Calculated properties

r2SCAN+rVV10 predicts that the reaction F* + Hf(NMe2)4 → NMe2* + HfF(NMe2)3 (Hf(NMe2)4 = tetrakis(dimethylamido)hafnium) on amorphous HfO2 with 6.7 F per nm² (1.19 nm² cell) (remark: crowded by its periodic images; one patch of a glass that a learned potential made; the slab has a lower form) has a partial charge of the reacting F atom at the transition state from Bader analysis of -0.78 e and a partial charge of the reacting N atom at the transition state from Bader analysis of -1.27 e.
transition-state theory on r2SCAN+rVV10 predicts that the reaction [C2H5S2]* + MoCl5 → Cl* + [C2H5S2]MoCl4* at a full inhibitor layer of 1,2-ethanedithiol (bound by ethanedithiol → C2H5S2* + ½ H2; 3.4 per nm²) on clean TiN (100) facet (1.78 nm² surface unit cell, gas-phase pressure of 10 Pa) (remark: not checked against measurements; its electronic state is in doubt; the adsorbed precursor is ionized, so this holds only at about one per cell; the reference layer relaxed to a lower form; with estimated vibrations) has a log10 of the prefactor of the reaction from the adsorbed state in s⁻¹ at 400 °C of 10.8 and a base-10 logarithm of the unimolecular rate constant from the adsorbed state in s⁻¹ at 400 °C of 5.4.
optB88-vdW//r2SCAN+rVV10 predicts that the reaction Si-H* + Ru(PhEt)(Et-chd) → Si-Ru(Et-chd)(PhEt·H)* (Ru(PhEt)(Et-chd) = (1-ethyl-1,4-cyclohexadiene)(ethylbenzene)ruthenium) on α-cristobalite SiO2(101) (Si-H coverage 4.9 nm⁻²) (1.63 nm² of surface per supercell) (remark: not checked against measurements; the path runs on past a lower product) has an energy change from isolated reactants to adsorbed products, surface annealed of 0.40 eV.